DFT results

Calculations on Pb(Ga) in gallium nitride (charge -1, no free-carrier scattering, 1e20 defects/cm³, averaged over directions) with HSE06 (partly with r²SCAN force constants) + T-matrix and Boltzmann transport (remark: the same calculation in r2SCAN missed its lab check on dopants that give free carriers; the defect's scattering is probably a little low) yield a 300 K lattice thermal conductivity with phonon MFPs boundary-limited to 20 nm of 15.4 W/m-K, a 300 K lattice thermal conductivity with phonon MFPs boundary-limited to 100 nm of 30.5 W/m-K and a 300 K lattice thermal conductivity with phonon MFPs boundary-limited to 1000 nm of 46.6 W/m-K.

With PBEsol (partly with r²SCAN force constants) + T-matrix and Boltzmann transport, we obtain for Br(O) in indium gallium zinc oxide (R3m, no. 160) (ordered model, (1 Ga + 3 Zn)-coordinated O site, charge +1, no free-carrier scattering, 1e20 defects/cm³, averaged over directions) (remark: the same calculation in r2SCAN missed its lab check on dopants that give free carriers; the real, disordered material conducts heat much less well) a phonon thermal conductivity at 300 K with the defect's mass mismatch but unchanged force constants of 21.0 W/m-K.

With PBEsol (partly with r²SCAN force constants) + T-matrix and Boltzmann transport, we obtain for Cd on Ga's site in beta-Ga2O3 (C2/m) (octahedral Ga site, charge -1, no free-carrier scattering, 1e20 defects/cm³, averaged over directions) (remark: the same calculation in r2SCAN missed its lab check on dopants that give free carriers) a phonon thermal conductivity at 300 K with the defect's mass mismatch but unchanged force constants of 16.4 W/m-K.

With r²SCAN + T-matrix and Boltzmann transport, we obtain for Co(i) in 3C-silicon carbide (F-43m, no. 216) (charge -1, no free-carrier scattering) (remark: this method missed its lab check on dopants that give free carriers; the defect's scattering is probably a little low; may not be converged in the phonon mesh) a lattice thermal conductivity (LTC) with 1 × 10^17 defects/cm^3 at T = 300 K of 503 W/m-K, a phononic thermal conductivity at 300 K with 1 × 10¹⁸ defects per cubic centimeter of 485 W/m-K, a κph (T = 300 K, n_def = 1 × 10¹⁹ cm⁻³) of 400 W/m-K, a lattice thermal conductivity at 300 K for a defect concentration of 1 × 10²⁰ cm⁻³ of 232 W/m-K and a phonon thermal conductivity at 300 K and a defect density of 1 × 10²¹ cm⁻³ of 92.6 W/m-K.

With HSE06 (partly with r²SCAN force constants) + T-matrix and Boltzmann transport, we obtain for Cu(Hf) in monoclinic hafnium oxide (P21/c, no. 14) (charge -2, 1 unpaired electron, Cu relaxed off the site, no free-carrier scattering, 1e20 defects/cm³, averaged over directions) (remark: the same calculation in r2SCAN missed its lab check on dopants that give free carriers; the defect's scattering is probably a little low; leaves out scattering by the defect's spin or reorientation; the host's anharmonic force constants fit less well than usual) a 300 K lattice thermal conductivity with phonon MFPs boundary-limited to 20 nm of 4.60 W/m-K, a 300 K lattice thermal conductivity with phonon MFPs boundary-limited to 100 nm of 6.76 W/m-K and a 300 K lattice thermal conductivity with phonon MFPs boundary-limited to 1000 nm of 9.25 W/m-K.

With PBEsol (partly with r²SCAN force constants) + T-matrix and Boltzmann transport, we obtain for Pt on Al's site in wurtzite AlN (P63mc) (charge +1, 2 unpaired electrons, no free-carrier scattering, 1e20 defects/cm³) (remark: the same calculation in r2SCAN missed its lab check on dopants that give free carriers; the defect's scattering is probably a little low; leaves out scattering by the defect's spin or reorientation) a κ_lat perpendicular to c at 300 K of 93.8 W/m-K and a κL ∥ c at 300 K of 101 W/m-K.

With r²SCAN + T-matrix and Boltzmann transport, we obtain for Na(i) in β-silicon nitride (P63/m, no. 176) (charge +1, no free-carrier scattering, averaged over directions) (remark: this method missed its lab check on dopants that give free carriers; the defect's scattering is probably a little low; this method makes the pure crystal's conductivity far too high; rough, as an atom is too loosely held to be harmonic) a lattice thermal conductivity (LTC) with 1 × 10^17 defects/cm^3 at T = 300 K of 205 W/m-K, a phononic thermal conductivity at 300 K with 1 × 10¹⁸ defects per cubic centimeter of 204 W/m-K, a κph (T = 300 K, n_def = 1 × 10¹⁹ cm⁻³) of 195 W/m-K, a lattice thermal conductivity at 300 K for a defect concentration of 1 × 10²⁰ cm⁻³ of 149 W/m-K and a phonon thermal conductivity at 300 K and a defect density of 1 × 10²¹ cm⁻³ of 67.5 W/m-K.

Calculations on C on O's site in wurtzite ZnO (P63mc) (charge +4, C relaxed off the site, like an interstitial beside a vacancy, no free-carrier scattering, averaged over directions) with HSE06 (partly with r²SCAN force constants) + T-matrix and Boltzmann transport (remark: the same calculation in r2SCAN missed its lab check on dopants that give free carriers; the defect's scattering is probably a little low; rough, as it's largely extrapolated to long waves; from a small supercell, whose images affect the defect strongly; rough, as an atom is too loosely held to be harmonic; the force constants are rough) yield a phonon thermal conductivity at 300 K and a defect density of 1 × 10²¹ cm⁻³ of 4.72 W/m-K.